Simulation summary

| Formula | Symmetry | Method | Result | observed |
|---|---|---|---|---|
| ZrNiGe2 | P4/nmm | r2SCAN | ρ 7.58 g/cc; E_coh 5.12 eV per atom; electronic density of states at the Fermi level N(EF) 0.537 per eV per atom | - |
| CdGeO3 ilmenite | R-3 | r²SCAN+U | ρ 6.84 g/cc; decomposition energy (negative if stable) 12 meV atom⁻¹ | CdGeO3 (diopside type, C2/c): density 5.7 g/cm³ (direct density measurement) |
| Y5GaSe5 | C2/m | r2SCAN | ρ 5.15 g/cc; decomposition energy (negative if stable) 31 meV atom⁻¹; E_coh 5.19 eV per atom; electronic density of states at the Fermi level N(EF) 0.10 per eV per atom | - |
| Ce3Au2Sb3 | P63/mmc | r2SCAN | ρ 8.62 g/cc; decomposition energy (negative if stable) -4 meV atom⁻¹; E_coh 4.44 eV per atom; electronic density of states at the Fermi level N(EF) 0.08 per eV per atom | - |
| Ti2TaGe2 | P4/mbm | r2SCAN | ρ 8.75 g/cc; decomposition energy (negative if stable) -1 meV atom⁻¹; E_coh 5.66 eV per atom; electronic density of states at the Fermi level N(EF) 0.43 per eV per atom | - |
| Mg2HgZn2Se5 | Cm | r²SCAN+rVV10 | ρ 5.14 g/cc; decomposition energy (negative if stable) 29 meV atom⁻¹; E_coh 3.07 eV per atom | - |
| DyReB4 | Pbam | r2SCAN | ρ 10.51 g/cc; electronic density of states at the Fermi level N(EF) 0.25 per eV per atom | - |
| CaRuO3 | Pnma | r2SCAN | ρ 5.55 g/cc; decomposition energy (negative if stable) -30 meV atom⁻¹; E_coh 5.45 eV per atom; electronic density of states at the Fermi level N(EF) 0.37 per eV per atom | - |